1. amorphous form of InGaZnO₄, In atom (with a share of the trapped electrons; neighbours O at 2.10, 2.24 and 2.30 Å; nearest metal In at 2.99 Å; 3.11 Å from the defect) at interstitial H (charge -1; as a hydroxyl; nearest metals Zn at 2.4 Å, Ga at 2.4 Å, Zn at 2.7 Å, In at 3.1 Å and In at 3.3 Å): r²SCAN (remark: a learned potential made the glass; metals trap two of the electrons, and in HSE06 such forms are almost never as stable as charge +1; includes a lasting rearrangement of the glass) gain of s electrons in the atom's sphere (relative to the same atom without the defect) 0.21